Computed values

crystal & space group & theory & formation energy from the elements [eV per atom] \\
\hline
Ca$_{2}$LuPt$_{7}$P$_{3}$ & No. 119 & MACE-MPA-0 (machine-learned potential) & -1.07 \\
CaCu3SiGe3O12 & R-3 & GGA-PBEsol & -1.65 \\